DFT (r2SCAN) gives the Pd2AuZn6 (10-10) surface in P-62m (12.7 Å thick film) an average distance from each atom to its closest neighbor of 2.603 Å, a separation of the film's two opposite outermost atomic planes of 11.25 Å and a min. internuclear distance of 2.540 Å.
DFT (r2SCAN) predicts that the (110) surface of Ir3InAl2 in P4/mmm (6.3 Å film) has an average distance from each atom to its closest neighbor of 2.588 Å, a separation of the film's two opposite outermost atomic planes of 4.854 Å and a min. internuclear distance of 2.496 Å.
DFT (r2SCAN) predicts that the Sr3Mg2 (1 0 1) surface in P4/mmm (12.3 Å thick film) has an average distance from each atom to its closest neighbor of 3.607 Å, a separation of the film's two opposite outermost atomic planes of 11.56 Å and a min. internuclear distance of 3.203 Å.
DFT (r2SCAN) predicts that the (10-10) surface of SrAgCu2Sb2 in P-3m1 (11.4 Å film) has an average distance from each atom to its closest neighbor of 2.681 Å, a separation of the film's two opposite outermost atomic planes of 10.83 Å and a min. internuclear distance of 2.434 Å.